First-principles data

r²SCAN molecular dynamics gives the recoil ejection of O from the surface of H-capped Si0.5Ge0.5(100)-(2×1) surface (one H per dimer atom) to which 3.3 O per nm² have been added (individual trajectory of oxygen recoiling perpendicularly outward from 1.36 Å below the slab's highest atom, initial kinetic energy 12.35 eV, 2 O–Si bonds to the surface, 0 K, 1.22 nm² cell) a force on oxygen directed back towards the surface at 58.73 fs of 0.55 eV/Å and a force on oxygen directed back towards the surface at 80.17 fs of -0.06 eV/Å.
r²SCAN molecular dynamics predicts that the recoil ejection of O from the surface of non-crystalline Al2O3 with F, in reconstructed form (individual trajectory of oxygen recoiling perpendicularly outward from 1.41 Å below the slab's highest atom, initial kinetic energy 12.66 eV, 3 O–Al bonds to the surface, 0 K, 1.11 nm² cell) (remark: a learned potential made the glass) has a force on oxygen directed back towards the surface at 4.42 fs of 4.32 eV/Å, a force on oxygen directed back towards the surface at 9.28 fs of 7.31 eV/Å, a force on oxygen directed back towards the surface at 14.21 fs of 7.13 eV/Å, a force on oxygen directed back towards the surface at 22.33 fs of 1.65 eV/Å, a force on oxygen directed back towards the surface at 32.73 fs of 1.26 eV/Å and a force on oxygen directed back towards the surface at 44.97 fs of 0.70 eV/Å.
r²SCAN molecular dynamics predicts that the recoil ejection of O from the surface of surface obtained by adding 1.3 O atoms per nm² to bare Ru(0001) (6.549 eV O recoil perpendicular to and away from the surface, outermost site, 3 O–Ru surface bonds, cell area 0.76 nm², 0 K, one run) has a force on oxygen directed back towards the surface at 6.28 fs of 4.35 eV/Å, a force on oxygen directed back towards the surface at 14.01 fs of 4.43 eV/Å, a force on oxygen directed back towards the surface at 25.23 fs of 1.63 eV/Å, a force on oxygen directed back towards the surface at 38.55 fs of 0.78 eV/Å and a force on oxygen directed back towards the surface at 59.55 fs of 0.50 eV/Å.
r²SCAN molecular dynamics gives the recoil ejection of O from the surface of rearranged form of fluorinated wurtzite ZnO(10-10), with F (individual trajectory of oxygen recoiling perpendicularly outward from 1.75 Å below the slab's highest atom, initial kinetic energy 7.915 eV, 4 O–Zn bonds to the surface, 0 K, 1.34 nm² cell) a force on oxygen directed back towards the surface at 5.63 fs of 3.16 eV/Å, a force on oxygen directed back towards the surface at 11.93 fs of 4.03 eV/Å, a force on oxygen directed back towards the surface at 18.26 fs of 4.28 eV/Å, a force on oxygen directed back towards the surface at 27.92 fs of 1.78 eV/Å, a force on oxygen directed back towards the surface at 40.06 fs of 1.34 eV/Å and a force on oxygen directed back towards the surface at 55.95 fs of 0.62 eV/Å.